First-principles data

formula; functional; result
F2(H3SiO)Si-OH; B3LYP-D4 (PySCF); "Si–O bond dissociation energy 5.727 eV; energy of reaction with atomic F -1.121 eV"
Si hopping along Si¹⁺-Si¹⁺-O at a Si(110)/SiO2 interface, model D (entry 17: Si-Si 2.40 Å, Si-O-Si 128°); PET-MAD (a learned potential); "site energy difference (final site minus initial site) -1.60 eV; migration barrier Em 2.04 eV"
O-covered Zr(0001) prepared by dosing 10 L of O₂ at 450 K; kinetic Monte Carlo on PET-MAD (a learned potential); O adatom coverage 0.82 ML
chemisorbed O on 1 ML Cd/Ir(111) strained by +9%; PET-MAD (a learned potential); "Ead of O at 1/4 ML coverage -2.21 eV; adsorption energy of oxygen on increasing the coverage from 1/4 to 1/2 ML -1.93 eV; differential Ead of O (θ from 1/2 to 1 ML) 0.275 eV; wavenumber of the perpendicular mode of adsorbed O at 1/4 ML 413 cm^-1"
O/Sc(0001) (ε = +2.2%); r²SCAN (our DFT code, free layers: 2, k points: 12, layers: 4); "Ead of O at 1/4 ML coverage -6.92 eV; Φ(1/4 ML) − Φ(clean) -0.02 eV"
O/Ce(111) (ε = +2%); PET-MAD (a learned potential); "Ead of O at 1/4 ML coverage -6.95 eV; adsorption energy of oxygen on increasing the coverage from 1/4 to 1/2 ML -6.57 eV; differential Ead of O (θ from 1/2 to 1 ML) -5.45 eV; wavenumber of the perpendicular mode of adsorbed O at 1/4 ML 178 cm^-1"
Σ13(320) Rh grain boundary co-doped with Si on the open Rh site and S both in interstitial position 1 and on the tight Rh site; PET-MAD (a learned potential, grain ang: 15, relaxed ang: 11); "energy of segregation per defect -1.33 eV; grain boundary formation energy -1.03 J m-2; excess volume 1.97 Å"
substitutional Sb on Ge site 1 of plane 4, with 4 Ge nearest neighbors, in sample 1 of an amorphous Ti₀.₅₀Ge₀.₅₀ contact to Ge; a tunnelling model on r²SCAN (VASP, relaxed); log10 of the specific contact resistance in Ω cm² -9.64
S-on-Si substitution with 2 Ti, 2 Ge and 1 Si neighbours at the a-Ti₀.₅₀(Si,Ge)0.50-on-Si₀.₅Ge₀.₅ contact (layer 1, site 1, sample 10); a tunnelling model on HSE06+SOC; log10 of the specific contact resistance in Ω cm² -9.01
a Σ5(310) grain boundary in W with S for its roomy atom, in a 2-fold cell; PET-MAD (a learned potential); "energy of segregation per defect -1.90 eV; excess volume 0.715 Å"
oxygen on a monolayer of Cu on Ni on Co(0001) at +1.5% strain; PET-MAD (a learned potential); "Ead of O at 1/4 ML coverage -2.41 eV; adsorption energy of oxygen on increasing the coverage from 1/4 to 1/2 ML -0.96 eV; differential Ead of O (θ from 1/2 to 1 ML) 0.743 eV; wavenumber of the perpendicular mode of adsorbed O at 1/4 ML 503 cm^-1"
Ru(101̄5) GB with S_Ru at the expanded site; r2SCAN; "energy of segregation per defect -1.32 eV; grain boundary formation energy 1.25 J m-2; excess volume 0.691 Å; area-specific resistance 0.7374 fΩ m²"
Σ3 (110) twist boundary in molybdenum with sulfur replacing the host atom at the large-volume site; PET-MAD (a learned potential); "energy of segregation per defect -0.946 eV; grain boundary formation energy -0.0657 J m-2; excess volume 0.599 Å"
O–Si⁴⁺–O pathway for oxygen migration around site 63 of an amorphous SiO₂ network containing an O vacancy (Si–O–Si bridge angles of 127° and 147°); HSE06 (CP2K, on relaxed structures); "site energy difference (final site minus initial site) -0.969 eV; migration barrier Em 0.984 eV"
O-covered V(110) prepared by dosing 1000 L of O₂ at 250 K; r²SCAN (VASP); "differential adsorption energy ΔE_diff of the last O adatoms -2.68 eV; average O adsorption energy -4.55 eV"
a Σ9(221) grain boundary in Mo with O in hole 1 and C in hole 3 and C for its tight atom; PET-MAD (a learned potential); "energy of segregation per defect -1.55 eV; excess volume 0.561 Å"